First-principles data

low quartz (SiO2), Vac_O–As_Si, charge 0, spin 1/2, about C1 symmetry, nucleus: O with 2 Si at 1.62 Å, 1.62 Å from the atom with the most spin, the higher in isotropic coupling's size of 2 such
functional: HSE06 hybrid DFT
local p-channel spin population (PAW-sphere projection): 0.049 electrons

monoclinic HfO2 [P21/c], interstitial W, charge +1, spin 1/2, about C1 symmetry, nucleus: O with 4 Hf at 2.15 to 2.42 Å and 1 W at 2.20 Å, 2.2 Å from the atom with the most spin
functional: HSE06 hybrid DFT
local p-channel spin population (PAW-sphere projection): 0.009 electrons